r²SCAN+rVV10 run on amorphous GeO2, reaction Ge-O + HCl → Ge-Cl + H-O of one molecule with one Ge-O bond, at one 1.75 Å bond picked for a low transition state, with the attacked Ge bonded to 4 O, and the leaving O to 2 Ge at an angle of 119° to the bond (remark: a learned potential made the glass; other bonds change too; the highest of 3 saddles; rough, as the saddle's unstable mode wasn't resolved; a higher saddle may lie on the way) finished: ZPE(TS) − ZPE(free gas) − ZPE(empty glass) = 0.04 eV
r²SCAN+rVV10 run on Si52N56H16 model of Si-rich a-SiN:H with 13% hydrogen content, reaction Si-Si + H2 → Si-H + H-Si of one molecule with one Si-Si bond, a single Si–Si bond, 2.37 Å, chosen for a low product, whose attacked Si has 3 N and 1 Si nearest neighbours and whose leaving Si has 3 N and 1 Si at angles of 98°, 98° and 117° to it (remark: the glass is a bond-switching model; the highest of 2 saddles) finished: ZPE(TS) − ZPE(free gas) − ZPE(empty glass) = 0.24 eV
r²SCAN+rVV10 run on H-free amorphous silicon oxycarbide with 9 at.% C (Si42C10O64 model), reaction Si-O + CH3OH → Si-OCH3 + H-O of one molecule with one Si-O bond, breaking one 1.67 Å bond, chosen for its low saddle-point energy, between an attacked Si with 4 O ligands and a leaving O linking 2 Si at an angle of 158° (remark: the glass is a bond-switching model) finished: ZPE(TS) − ZPE(free gas) − ZPE(empty glass) = 0.01 eV, zero-point vibrational energy correction to the reaction energy (isolated molecule and bare glass as reactants) = 0.06 eV
r²SCAN+rVV10 run on amorphous-phase GeS2, reaction S-S + H2 → S-H + H-S of one molecule with one S-S bond, at one 2.05 Å bond picked for a low transition state and as typical, with the attacked S bonded to 1 S and 1 Ge, and the leaving S to 1 S and 1 Ge at an angle of 100° to the bond (remark: a learned potential made the glass; other bonds change too; includes a lasting rearrangement of the glass) finished: ZPE(TS) − ZPE(free gas) − ZPE(empty glass) = 0.08 eV
r²SCAN+rVV10 run on amorphous-phase La2Si2O7, reaction La-O + NH3 → La-NH2 + H-O of one molecule with one La-O bond, one bond chosen for a low-lying TS, d(La–O) = 2.36 Å, ∠La–O–La = 109° and 110° from this bond, 7 O on the attacked La, 3 La on the leaving O (remark: a learned potential made the glass; other bonds change too; the attacked bond doesn't fully break) finished: ZPE(TS) − ZPE(free gas) − ZPE(empty glass) = -0.02 eV, zero-point vibrational energy correction to the reaction energy (isolated molecule and bare glass as reactants) = 0.08 eV
r²SCAN+rVV10 run on amorphous-phase Hf2Si2O5N2, reaction Si-O + H2 → Si-H + H-O of one molecule with one Si-O bond, single typical site: bond length 1.63 Å, Si under attack with 1 O and 3 N neighbors, departing O with 2 Si neighbors and a bond angle of 132° (remark: a learned potential made the glass; the highest of 2 saddles; rough, as the saddle's unstable mode wasn't resolved; the attacked bond doesn't fully break; a higher saddle may lie on the way; the search may have missed a lower form) finished: ZPE(TS) − ZPE(free gas) − ZPE(empty glass) = 0.25 eV
r²SCAN+rVV10 run on amorphous SiO2 with one OH group to six Si (modelled as Si36O75H6), reaction Si-OH + H2S → Si-SH + H2O of one molecule with one Si-OH bond, at one 1.62 Å bond picked as typical, with the attacked Si bonded to 4 O, and the leaving O to 1 H and 1 Si at an angle of 114° to the bond (remark: the glass is a bond-switching model; the highest of 2 saddles) finished: ZPE(TS) − ZPE(free gas) − ZPE(empty glass) = 0.15 eV
r²SCAN+rVV10 run on amorphous Si2N2O, reaction Si-N + CH3OH → Si-OCH3 + H-N of one molecule with one Si-N bond, at one 1.74 Å bond picked for a low product, with the attacked Si bonded to 1 O and 3 N, and the leaving N to 3 Si at angles of 115° and 121° to the bond (remark: a learned potential made the glass; the attacked bond doesn't fully break) finished: ZPE(TS) − ZPE(free gas) − ZPE(empty glass) = -0.01 eV, zero-point vibrational energy correction to the reaction energy (isolated molecule and bare glass as reactants) = 0.13 eV
r²SCAN+rVV10 run on amorphous-phase Ta2O5, reaction Ta-O + H2S → Ta-SH + H-O of one molecule with one Ta-O bond, attack at the Ta of one TaO6 unit, 1.9 Å bond taken as typical, leaving O shared by 2 Ta with a bridging angle of 141° (remark: a learned potential made the glass; other bonds change too; the attacked bond doesn't fully break) finished: ZPE(TS) − ZPE(free gas) − ZPE(empty glass) = 0.05 eV, zero-point vibrational energy correction to the reaction energy (isolated molecule and bare glass as reactants) = 0.20 eV
r²SCAN+rVV10 run on hydrogenated a-SiC containing 42 atom % H (Si40C44H60 supercell), reaction Si-Si + HBr → Si-Br + H-Si of one molecule with one Si-Si bond, attack on one representative Si center with 1 H, 2 C and 1 Si neighbors, breaking its 2.31 Å bond to Si with 2 C and 2 Si neighbors at 103°, 113° and 114° to that bond (remark: the glass is a bond-switching model; other bonds change too; the highest of 2 saddles) finished: ZPE(TS) − ZPE(free gas) − ZPE(empty glass) = -0.01 eV
r²SCAN+rVV10 run on amorphous HfAl2O5, reaction Hf-O + NH3 → Hf-NH2 + H-O of one molecule with one Hf-O bond, at one 3.89 Å bond picked for a low transition state, with the attacked Hf bonded to 6 O, and the leaving O to 1 Al and 2 Hf at angles of 64°, 67° and 134° to the bond (remark: a learned potential made the glass; other bonds change too; the attacked bond doesn't fully break; a higher saddle may lie on the way; counted from a lower form of the glass) finished: ZPE(TS) − ZPE(free gas) − ZPE(empty glass) = 0.01 eV
r²SCAN+rVV10 run on amorphous Si44O66 (SiOₓ, x = 1.5), reaction Si-O + HCl → Si-Cl + H-O of one molecule with one Si-O bond, attack on Si bonded to 3 O and 1 Si at one representative 1.63 Å bond, leaving O bonded to 2 Si, 146° bond angle at that O (remark: the glass is a bond-switching model; rough, as the saddle's unstable mode wasn't resolved; the attacked bond doesn't fully break) finished: ZPE(TS) − ZPE(free gas) − ZPE(empty glass) = 0.12 eV